{"compound": "low-cristobalite SiO2(101) carrying 4.9 single (Q³) SiOH groups per 100 Å²", "system": "reaction O-SiH3* + MeOH → O-SiH2(OMe)* + H2 (co-reactant's ligand exchange; following O-H* + SiH3(NiPr2) → O-SiH3* + HNiPr2; the grafted Si is bonded to one O of the surface), 1.63 nm² cell", "method": "transition-state theory on rev-vdW-DF2//r²SCAN+rVV10", "remark": "r2SCAN+rVV10 missed its lab check on barriers; a higher saddle may lie on the way", "common logarithm of the reaction rate in s⁻¹ per open site under 1 Torr of reactant gas at 100 °C": -7.7, "common logarithm of the reaction rate in s⁻¹ per open site under 1 Torr of reactant gas at 200 °C": -6.2, "common logarithm of the reaction rate in s⁻¹ per open site under 1 Torr of reactant gas at 300 °C": -5.2, "common logarithm of the reaction rate in s⁻¹ per open site under 1 Torr of reactant gas at 400 °C": -4.5, "log10(k/s⁻¹) from the adsorbed state at 100 °C": -6.2, "log10(k/s⁻¹) from the adsorbed state at 200 °C": -2.8}